Simulation summary

Task: estimate the DFT-r2SCAN result for K2FeO3F in P-3m1 (remark: the magnetic order is undecided).
Answer: net magnetic moment 0.00 μB/atom

Task: estimate the r2SCAN+rVV10 result for ZnCuS4 in P21/c, #14.
Answer: volume 16.6 Å³/atom